Within HSE06, KBiSSe(11-20) [R3m] (8.3 Å thick film) is found to have a computed smallest direct gap of 2.643 eV.
YAlN2(010) [Pna21] (3.5 Å thick film) was studied in HSE06, where its computed smallest direct gap equals 2.499 eV.
Al2Si2P3Br3 [P31m] was studied in evGW0@r²SCAN, where its computed smallest direct gap equals 3.651 eV.
Within HSE12s, Bi3InSe6 [Cmc21] is found to have a computed smallest direct gap of 1.410 eV.
Al3PAs2(100) [I-4m2] (7.9 Å thick film) was studied in HSE06, where its computed smallest direct gap equals 2.338 eV.
Within PBEsol, In3Se2S2(010) [C2/m] (7.7 Å thick film) is found to have a computed smallest direct gap of 1.803 eV.
Within HISS, Bi3InTe6(010) [Cmc21] (7.6 Å thick film) is found to have a computed smallest direct gap of 1.565 eV.
Within HISS, the (311) surface of Li2O [Fm-3m] (9.7 Å film) is found to have a computed smallest direct gap of 4.716 eV.
Within HISS, Sn2GeSi(110) [I-42d] (H-terminated 8.6 Å slab) is found to have a computed smallest direct gap of 1.926 eV.
Within vdW-DF3-opt1, SrCaHgP2(100) [Cmc21] (8.5 Å thick film) is found to have a computed smallest direct gap of 0.685 eV.
Within HSEsol, a nanosheet of CaGe2As2 [R-3m] (number of layers: 1) is found to have a computed smallest direct gap of 1.559 eV.
A nanosheet of phosphonium bromide [P4/nmm] (3-layer) was studied in r²SCAN+D3(BJ), where its computed smallest direct gap equals 3.920 eV.